Relaxed structures from a DFT study of a C vacancy near the interface of nitrided SiO2 on the polar faces of 4H-SiC

They can include metastable forms and reference structures, such as a clean host or a free molecule. Learned potentials proposed many of the starting structures, and made any amorphous part.

A periodic cell (C165H6N26O124Si244, charge -2), relaxed in HSE06:
565
Lattice="10.6704 11.089 0 -11.524 11.089 0 -0.4669 -0.38 26.8402" pbc="T T T"
C -3.524 11.775 0.55
C 7.573 11.774 0.571
C 3.309 7.277 0.723
C 0.222 7.929 0.704
C -9.485 13.14 0.735
C 1.622 13.134 0.719
C 2.873 18.371 0.711
C -0.209 19.024 0.691
C -0.957 2.929 0.83
C -4.75 6.507 0.775
C -1.361 13.995 0.767
C -5.17 17.588 0.782
C 1.233 5.047 0.898
N -2.71 8.772 0.912
N 8.388 8.771 0.912
N 5.421 9.545 0.906
N -5.684 9.554 0.894
N -0.534 10.948 0.91
N -6.515 12.45 0.939
C 0.801 16.137 0.874
N -0.97 22.051 0.921
N -1.835 5.812 1.038
N -8.641 10.239 0.964
N 2.467 10.231 0.966
N 4.595 12.448 0.955
N -4.417 14.675 0.958
N 6.68 14.683 1.002
N -7.312 15.358 1.004
N 3.78 15.36 0.997
N -2.253 16.899 0.991
Si -6.062 7.846 1.316
Si 5.05 7.831 1.333
Si -1.036 9.274 1.321
Si -3.984 9.997 1.279
Si 7.12 9.98 1.296
Si -1.777 12.209 1.316
Si 9.315 12.209 1.34
Si -1.469 20.363 1.322
Si -3.039 7.067 1.431
Si 2.011 8.534 1.362
Si 4.156 10.737 1.399
Si -6.952 10.75 1.392
Si -9.939 11.402 1.388
Si 1.164 11.397 1.379
Si -4.835 12.982 1.366
Si 6.266 12.975 1.383
Si -7.751 13.667 1.394
Si 3.346 13.663 1.388
Si 0.349 14.409 1.432
Si -2.723 15.198 1.402
Si 2.526 16.594 1.446
Si -3.456 18.135 1.44
Si 1.571 19.629 1.355
Si 0.778 3.322 1.456
Si -2.311 4.125 1.465
Si 2.971 5.5 1.464
Si -0.144 6.237 1.499
Si -5.65 15.844 1.478
Si 5.425 15.854 1.463
Si -0.579 17.328 1.482
C 5.019 7.747 3.236
C -6.097 7.764 3.221
C -0.96 9.226 3.226
C -3.961 10.02 3.198
C 7.143 10.001 3.218
C -1.831 12.205 3.209
C 9.264 12.213 3.237
C -4.811 12.932 3.24
C -2.632 15.114 3.208
C 1.572 19.578 3.246
C -1.386 20.321 3.225
C 0.755 3.325 3.317
C -2.258 4.079 3.325
C 2.913 5.551 3.328
C -0.104 6.278 3.345
C -3.109 7.047 3.3
C 2.009 8.483 3.253
C -6.951 10.724 3.271
C 4.154 10.715 3.278
C -9.94 11.461 3.27
C 1.161 11.458 3.262
C 6.293 12.928 3.268
C -7.806 13.666 3.278
C 3.295 13.668 3.277
C 0.332 14.412 3.29
C -5.627 15.885 3.332
C 5.437 15.906 3.323
C 2.463 16.645 3.307
C -0.538 17.373 3.318
C -3.513 18.109 3.3
Si 0.306 1.596 3.906
Si 2.468 3.817 3.937
Si -0.54 4.553 3.944
Si -3.535 5.321 3.94
Si 4.638 6.025 3.946
Si 1.616 6.772 3.933
Si -1.396 7.532 3.923
Si 6.737 8.245 3.899
Si -4.391 8.293 3.876
Si -7.385 8.999 3.883
Si 3.733 8.981 3.891
Si 0.734 9.73 3.887
Si -2.252 10.486 3.856
Si 8.849 10.471 3.868
Si -5.24 11.227 3.894
Si 5.864 11.203 3.903
Si 2.867 11.945 3.907
Si -8.233 11.951 3.914
Si -0.128 12.693 3.889
Si -3.11 13.438 3.896
Si 7.987 13.43 3.911
Si -6.088 14.162 3.928
Si 5.004 14.164 3.915
Si 2.024 14.909 3.924
Si -0.982 15.64 3.931
Si 4.159 17.142 3.921
Si 1.162 17.865 3.923
Si -1.822 18.618 3.934
Si 0.3 20.821 3.893
Si -3.856 16.316 3.964
C 0.298 1.607 5.795
C 2.444 3.826 5.816
C -0.548 4.568 5.819
C -3.539 5.321 5.816
C 4.66 6.01 5.828
C 1.615 6.777 5.818
C -1.401 7.539 5.805
C 6.745 8.209 5.802
C -4.398 8.278 5.78
C -7.385 8.998 5.785
C 3.736 8.976 5.793
C 0.734 9.734 5.781
C -2.263 10.497 5.757
C 8.842 10.482 5.771
C -5.255 11.214 5.79
C 5.861 11.199 5.8
C -8.247 11.947 5.804
C 2.863 11.952 5.797
C -0.145 12.709 5.774
C 7.983 13.437 5.8
C -3.162 13.494 5.753
C -6.146 14.12 5.801
C 5 14.171 5.8
C 1.996 14.922 5.802
C -1.048 15.702 5.779
C 4.154 17.145 5.804
C 1.168 17.882 5.808
C -1.783 18.68 5.804
C 0.311 20.836 5.788
Si -3.144 15.611 6.258
Si 0.737 3.335 6.42
Si -2.265 4.082 6.414
Si 2.926 5.542 6.43
Si -0.114 6.304 6.417
Si -3.115 7.05 6.421
Si 5.04 7.739 6.433
Si -6.102 7.78 6.42
Si 2.022 8.507 6.428
Si -0.982 9.274 6.409
Si -3.968 10.004 6.402
Si 7.149 9.95 6.42
Si -6.957 10.726 6.416
Si 4.145 10.712 6.418
Si -9.943 11.456 6.409
Si 1.138 11.472 6.392
Si 9.26 12.195 6.405
Si -1.884 12.272 6.367
Si 6.277 12.932 6.423
Si -4.811 12.958 6.399
Si -7.81 13.67 6.424
Si 3.28 13.689 6.409
Si 0.226 14.468 6.385
Si 5.422 15.906 6.424
Si 2.439 16.649 6.412
Si -0.57 17.386 6.395
Si 1.579 19.599 6.426
Si -1.393 20.359 6.423
Si -5.569 15.791 6.505
Si -3.428 18.038 6.501
C -2.768 15.245 8.243
C -1.414 1.11 8.285
C 0.729 3.341 8.304
C -2.277 4.093 8.286
C -5.257 4.824 8.313
C 2.87 5.564 8.309
C -0.139 6.317 8.293
C -3.121 7.05 8.314
C -6.11 7.78 8.312
C 4.993 7.776 8.326
C -9.098 8.516 8.327
C 2.003 8.516 8.326
C -0.986 9.275 8.304
C -3.977 10.002 8.3
C 7.122 10.001 8.316
C -6.965 10.731 8.316
C 4.133 10.728 8.316
C -9.947 11.458 8.291
C 1.144 11.465 8.272
C -1.858 12.222 8.254
C -4.831 12.964 8.306
C 6.269 12.955 8.312
C -7.807 13.693 8.307
C 3.291 13.698 8.288
C 0.278 14.447 8.275
C 2.441 16.656 8.293
C -0.576 17.41 8.286
C -1.409 20.364 8.322
C -5.726 15.905 8.396
C -3.543 18.183 8.399
Si -1.498 13.99 8.798
Si -1.011 2.842 8.869
Si -3.975 3.596 8.933
Si 1.159 5.104 8.891
Si -1.835 5.812 8.929
Si -4.832 6.551 8.938
Si -7.819 7.282 8.95
Si 0.285 8.035 8.945
Si -2.692 8.784 8.93
Si -5.683 9.502 8.94
Si 5.417 9.493 8.949
Si 2.418 10.245 8.946
Si -11.645 10.989 8.943
Si -0.566 11.014 8.911
Si -3.552 11.739 8.916
Si 7.55 11.721 8.934
Si -6.531 12.465 8.936
Si 4.556 12.459 8.932
Si -9.495 13.169 8.895
Si 1.577 13.187 8.864
Si -4.404 14.704 8.941
Si 3.704 15.421 8.94
Si 0.714 16.198 8.873
Si -2.281 16.903 8.936
Si -0.147 19.113 8.949
Si 4.124 4.328 8.979
Si 3.288 7.281 8.959
Si 8.408 8.791 8.969
Si -8.673 10.239 8.954
Si -5.251 17.633 8.964
C -1.022 2.843 10.718
C 1.602 13.169 10.73
C -1.464 13.946 10.677
C 0.728 16.209 10.741
C -3.969 3.605 10.828
C 1.154 5.117 10.755
C -1.834 5.809 10.832
C -4.83 6.551 10.835
C -2.692 8.788 10.826
C -5.693 9.49 10.843
C -11.64 11.003 10.85
C -0.551 11.008 10.823
C -3.55 11.731 10.821
C 7.551 11.733 10.835
C -6.543 12.462 10.839
C 4.553 12.463 10.829
C -9.49 13.161 10.757
C -4.401 14.691 10.848
C 4.121 4.331 10.889
C 6.266 6.553 10.864
C -7.826 7.277 10.86
C 3.271 7.277 10.871
C 0.269 8.028 10.856
C 8.411 8.805 10.864
C 5.406 9.491 10.854
C -8.683 10.235 10.87
C 2.411 10.239 10.86
C 3.711 15.425 10.85
C -2.258 16.904 10.852
C -0.157 19.117 10.865
Si 0.724 3.342 11.142
Si 0.278 14.436 11.113
Si -1.399 1.152 11.436
Si -2.242 4.072 11.431
Si -3.116 7.058 11.425
Si -3.988 10.012 11.44
Si -1.831 12.256 11.406
Si -4.835 12.972 11.437
Si 6.26 12.97 11.433
Si 3.26 13.697 11.444
Si -2.673 15.166 11.426
Si -3.539 18.15 11.439
Si -5.244 4.83 11.469
Si 2.831 5.548 11.499
Si -0.131 6.287 11.482
Si -6.121 7.759 11.483
Si 4.978 7.757 11.499
Si -9.123 8.501 11.482
Si 1.975 8.505 11.479
Si -0.99 9.296 11.458
Si 7.11 10.012 11.461
Si -6.966 10.735 11.457
Si 4.128 10.733 11.453
Si -9.943 11.491 11.505
Si 1.147 11.498 11.481
Si -7.832 13.694 11.471
Si -5.672 15.915 11.484
Si 2.404 16.637 11.477
Si -0.559 17.374 11.484
Si -1.413 20.382 11.484
C 0.289 14.427 12.842
C 0.724 3.337 12.867
C -1.382 1.181 13.337
C -3.108 7.069 13.291
C -3.998 10.019 13.329
C 7.096 10.022 13.348
C 4.123 10.722 13.346
C -1.81 12.273 13.314
C -4.852 12.979 13.311
C 6.243 12.983 13.305
C -3.534 18.16 13.311
C -2.205 4.059 13.351
C -5.202 4.84 13.387
C 2.81 5.512 13.44
C -0.14 6.262 13.439
C -6.138 7.727 13.408
C 4.956 7.731 13.426
C -9.138 8.491 13.372
C 1.955 8.496 13.369
C -0.997 9.324 13.371
C -6.971 10.718 13.352
C -7.848 13.706 13.383
C 3.246 13.71 13.356
C -2.631 15.147 13.354
C -5.629 15.929 13.406
C 2.387 16.597 13.42
C -0.563 17.349 13.444
C -1.418 20.412 13.398
C -9.942 11.514 13.499
C 1.15 11.518 13.476
Si 0.347 1.849 13.89
Si -2.704 2.368 13.917
Si 2.199 3.745 13.885
Si -0.385 4.392 13.889
Si -3.443 5.342 13.911
Si -1.431 7.596 13.942
Si -7.422 8.988 13.921
Si 3.671 8.994 13.924
Si -2.305 10.568 13.922
Si 8.791 10.564 13.945
Si -5.279 11.258 13.936
Si 5.813 11.26 13.938
Si -0.084 12.94 13.867
Si -3.128 13.457 13.913
Si 1.767 14.831 13.86
Si -0.813 15.479 13.878
Si -3.867 16.429 13.921
Si -6.557 5.969 14.044
Si -4.408 8.274 13.954
Si 6.689 8.274 13.972
Si -8.199 11.984 14.008
Si 2.891 11.989 13.989
Si -6.111 14.223 13.99
Si 4.978 14.226 13.975
Si -1.854 18.679 13.956
Si 4.541 5.968 14.061
Si 1.553 6.745 14.079
Si -10.386 9.751 14.068
Si 0.704 9.758 14.051
Si 1.13 17.826 14.076
C 0.718 3.31 15.18
C 0.297 14.394 15.159
H -4.392 8.27 15.435
O -3.145 5.468 15.526
H 6.704 8.275 15.454
O -7.612 8.94 15.547
O 3.468 8.962 15.548
O -3.563 16.548 15.538
O -2.728 2.204 15.559
O -2.551 10.747 15.561
O 8.535 10.754 15.581
O -7.888 12.059 15.634
O 3.195 12.073 15.616
O -3.141 13.284 15.556
O 4.538 5.678 15.706
N -1.6 7.792 15.658
N -5.23 11.504 15.684
N 5.856 11.514 15.683
N 4.928 14.203 15.741
O 4.116 16.773 15.69
N -2.014 18.87 15.674
N 0.718 9.448 15.802
N -6.156 14.196 15.756
N 0.312 20.52 15.816
N 1.617 6.819 15.862
N 1.203 17.887 15.86
Si -3.607 11.849 16.173
Si 7.476 11.858 16.18
H 0.286 14.364 16.246
H 0.698 3.283 16.268
Si -8.967 8.439 16.279
Si 2.11 8.463 16.277
Si -6.471 12.558 16.286
Si 4.611 12.567 16.276
Si -2.115 6.337 16.417
Si -2.528 17.412 16.426
O -0.746 5.464 16.7
Si -0.632 8.793 16.682
Si -6.512 15.586 16.734
Si 4.578 15.592 16.722
O -1.16 16.537 16.703
Si -1.038 19.865 16.695
Si 0.598 6.283 17.174
Si 0.186 17.351 17.175
O -4.974 5.176 17.7
O -2.882 6.783 17.739
O 0.013 7.706 17.717
O -5.397 16.266 17.711
O -0.394 18.775 17.725
O -8.512 8.434 17.81
O 2.557 8.475 17.809
O -1.331 9.712 17.818
O -3.608 11.949 17.755
O 7.472 11.969 17.761
O 3.499 15.03 17.842
O -3.287 17.852 17.754
O -1.731 20.79 17.828
O -6.619 12.605 17.906
O 4.461 12.612 17.893
O -7.593 15.022 17.851
Si -4.218 6.343 18.516
Si -4.635 17.432 18.52
O 1.15 5.68 18.601
O 0.732 16.75 18.607
O -5.141 7.66 18.705
O 5.98 7.673 18.694
O 0.275 0.672 18.838
O -0.125 11.744 18.814
Si -7.522 13.672 18.755
Si 3.573 13.683 18.751
O -9.007 13.077 18.958
O 2.09 13.092 18.978
Si -1.075 10.485 19.207
Si -1.508 21.57 19.217
Si -8.636 8.859 19.344
O -5.048 10.322 19.312
O 6.025 10.338 19.308
Si -3.896 11.467 19.256
Si 7.192 11.47 19.258
Si 2.467 8.869 19.353
O -9.039 10.423 19.37
O 2.095 10.44 19.417
Si -9.804 11.836 19.568
Si 1.301 11.842 19.58
Si -5.564 8.832 19.739
Si 5.541 8.836 19.731
O 8.568 10.831 19.763
O -2.507 10.865 19.776
O -3.645 5.795 19.916
O -4.076 16.891 19.929
Si 0.683 6.388 20.025
O -7.155 8.789 19.972
O 3.952 8.76 19.964
Si 0.259 17.465 20.025
O -0.952 6.21 20.123
O 1.431 7.848 20.082
O -4.121 12.81 20.119
O 6.992 12.809 20.134
O -1.376 17.288 20.126
O 1.002 18.929 20.081
O -6.907 13.867 20.228
O 4.208 13.872 20.217
O -0.37 9.829 20.551
O -0.806 20.926 20.569
Si -2.287 5.504 20.747
Si -2.714 16.585 20.748
O -2.597 14.956 20.839
O -2.163 3.875 20.852
O 6.22 8.465 21.139
O -4.9 8.448 21.152
O -10.097 11.968 21.168
O 0.969 11.978 21.172
Si -3.175 2.697 21.334
Si -3.606 13.777 21.322
O 1.193 5.679 21.394
O 0.772 16.76 21.395
Si -6.39 13.685 21.745
Si 4.712 13.698 21.739
Si -10.882 10.698 21.835
Si 0.209 10.687 21.827
O -4.971 14.458 21.884
O 6.128 14.474 21.882
O -3.482 10.394 22.144
O -2.529 6.104 22.216
O 7.645 10.396 22.161
O -6.07 12.15 22.167
O 5.037 12.167 22.175
O -2.952 17.173 22.223
O -2.459 1.825 22.497
Si -4.485 9.192 22.506
Si 6.633 9.195 22.501
O -2.877 12.899 22.472
O 3.572 14.209 22.744
O -0.559 0.079 22.78
O -9.831 9.931 22.799
O 1.273 9.927 22.784
O -1.001 11.122 22.775
O -7.518 14.19 22.764
Si 1.299 5.77 23.002
Si -2.558 11.398 22.995
Si 8.551 11.415 23.012
Si 0.873 16.866 23.003
O -5.757 9.81 23.273
O 5.359 9.816 23.263
O -3.748 8.137 23.432
O 7.354 8.126 23.422
O 1.854 4.353 23.506
Si -3.353 6.588 23.497
O 2.338 6.906 23.471
O 1.426 15.454 23.524
Si -3.781 17.664 23.498
O 1.918 18.004 23.461
Si -6.225 11.324 23.552
Si 4.883 11.324 23.55
O -4.682 5.688 23.694
O -5.112 16.768 23.696
O -0.512 17.197 23.749
O -0.087 6.087 23.756
O -7.787 11.304 23.873
O 3.319 11.293 23.858
Si 3.195 3.652 24.038
Si 2.772 14.746 24.032
Si 2.053 10.354 24.149
Si -9.052 10.363 24.163
O -2.918 11.076 24.553
O 8.194 11.093 24.571
O -6.503 7.31 24.668
O 4.595 7.304 24.661
O 4.199 4.677 24.776
Si -5.796 5.86 24.842
Si 5.3 5.854 24.847
O -2.437 6.529 24.804
Si -8.096 7.521 24.799
Si 3.005 7.514 24.804
O 5.729 11.949 24.799
O -5.372 11.959 24.788
O 3.781 15.766 24.772
O -2.868 17.61 24.805
O 2.578 9.048 24.911
O -8.523 9.055 24.918
Si -0.958 6.033 25.122
O -10.001 11.227 25.13
O 1.11 11.218 25.121
O -8.878 13.626 25.07
O 2.244 13.617 25.057
Si -1.384 17.122 25.116
O -0.041 2.159 25.237
O -0.438 13.246 25.181
O -3.216 13.426 25.329
O -2.806 2.345 25.374
O -1.116 4.457 25.493
Si -3.908 11.941 25.524
Si 7.188 11.938 25.542
O -1.526 15.536 25.454
Si 1.436 1.652 25.706
Si 1.025 12.736 25.686
Si -1.753 13.972 25.811
Si -1.351 2.898 25.859
O -0.28 7.123 26.147
O 2.138 17.806 26.141
O -0.709 18.223 26.133
O -4.99 5.875 26.23
O 2.573 6.716 26.151
O -5.421 16.964 26.233
H 0.809 4.677 26.65
H 0.378 15.767 26.625
